Simulation summary

When MgCdTe2 in P-4m2 (+2.4% uniaxial strain along [001]) is calculated with PBE+D2, the cell volume per atom is 34.1 Å³ per atom.
When PdAu in R-3m, #166 (under uniaxial strain of -1.2% in the [1-100] direction) is calculated with DFT (PBEsol), the cell volume per atom is 15.7 Å³ per atom.